DFT results

We ran transition-state theory on HSE06-D3(BJ)//r²SCAN+rVV10 (no better than guessing on published processes) on the initial uptake of AsH3 with no inhibitor on bare Si(100), with buckled dimers (p(2×2)) versus amorphous Al2O3 with 7.2 OH per nm² (precursor at 10 Pa) (remark: r2SCAN+rVV10 missed its lab check on sticking probabilities; first steps on ideal surfaces, not a film's selectivity; one patch of a glass that a learned potential made; the limits are for a further step that takes 1 s or no time; the slab has a lower form; this approach missed its lab check on selectivity; uptake on Al2O3 may be too low) and found that its lower bound for the base-10 logarithm of the ratio of uptake rates on clean, unterminated Si versus Al$_2$O$_3$ at 400 °C is 8.8, its lower bound for the base-10 logarithm of the ratio of uptake rates on clean, unterminated Si versus Al$_2$O$_3$ at 500 °C is 7.2, its lower bound for the base-10 logarithm of the ratio of uptake rates on clean, unterminated Si versus Al$_2$O$_3$ at 600 °C is 4.9, its upper limit on the base-10 logarithm of the ratio of precursor uptake rates on bare silicon versus Al$_2$O$_3$ at 400 °C is 15.5, its upper limit on the base-10 logarithm of the ratio of precursor uptake rates on bare silicon versus Al$_2$O$_3$ at 500 °C is 14.7 and its upper limit on the base-10 logarithm of the ratio of precursor uptake rates on bare silicon versus Al$_2$O$_3$ at 600 °C is 15.4.